First-principles data

According to LAK, CaMgO₄ [R3̄] (50% unlike-species pairs, P1̄ ordering) (remark: doubtful: it includes the strain energy of another functional's geometry) has an energy difference ΔE with respect to the P21/c ordered configuration of 31.62 meV/atom.